## hcp Ag, +0.75% shear, axes [11-20] and [0001]
PET-OMAD-S (machine-learned potential) results
remark: without LO-TO splitting
ω_max(Γ): 171 cm⁻¹

## tetragonal Ca2Sr2Sb2S [I4/mmm, tetragonal]
rev-vdW-DF2 results
remark: without LO-TO splitting
ω_max(Γ): 414 cm⁻¹

## rhombohedral gadolinium nickel oxide (GdNiO3) [R-3c, rhombohedral]
DFT-PBEsol results
remark: without LO-TO splitting
ω_max(Γ): 608 cm⁻¹

## rhombohedral nickel tin antimonide (Ni2SnSb) [R-3m, rhombohedral], same cell size and shape as Au2SnSb
DFT-r2SCAN results
remark: without LO-TO splitting
ω_max(Γ): 248 cm⁻¹

## cubic magnesium mercury sulfide (Mg3HgS4) [P-43m, cubic], under biaxial strain of +3% in the (110) plane
PBEsol+D4 results
remark: without LO-TO splitting
ω_max(Γ): 336 cm⁻¹

## tetragonal In4GeSb2Te [I-42m, tetragonal]
DFT-PBEsol results
remark: without LO-TO splitting
ω_max(Γ): 224 cm⁻¹

## tetragonal potassium copper aluminum selenide (KCuAl2Se4) [I-4, tetragonal]
LC-ωPBE results
remark: without LO-TO splitting
ω_max(Γ): 392 cm⁻¹

## anti-CdI2-type Ti2O
DFT-r2SCAN results
remark: without LO-TO splitting
ω_max(Γ): 498 cm⁻¹

## Sr2IrCd [Cm], +0.75% biaxial strain in the (001) plane
MACE-MPA-0 (machine-learned potential) results
remark: without LO-TO splitting
ω_max(Γ): 161 cm⁻¹

## FeInAl2 [I4/mmm]
DFT-r2SCAN results
remark: doubtful; without LO-TO splitting
ω_max(Γ): 296 cm⁻¹

## Sn3S2Se4 [P3m1]
r2SCAN+rVV10 results
remark: without LO-TO splitting
ω_max(Γ): 324 cm⁻¹

## orthorhombic AlGa3PAs3 [Pmm2, orthorhombic], biaxially strained by +1.5% in the (001) plane, cell otherwise fixed
DFT-r2SCAN results
remark: without LO-TO splitting
ω_max(Γ): 400 cm⁻¹

## tetragonal tin manganese oxide (Sn2MnO4) [P42/mbc, tetragonal]
DFT-r2SCAN results
remark: not the ground state; without LO-TO splitting
ω_max(Γ): 642 cm⁻¹

## MgOF [C2/m]
DFT-PBEsol results
remark: without LO-TO splitting
ω_max(Γ): 978 cm⁻¹

## monoclinic In2Ge2O7 [C2/m, monoclinic], under 12 GPa pressure
DFT-PBEsol results
remark: without LO-TO splitting
ω_max(Γ): 1029 cm⁻¹

## monoclinic sodium calcium hafnium telluride (Na2CaHfTe4) [P2/m, monoclinic], under 6 GPa pressure
PET-MAD-S 1.6 (machine-learned potential) results
remark: without LO-TO splitting
ω_max(Γ): 247 cm⁻¹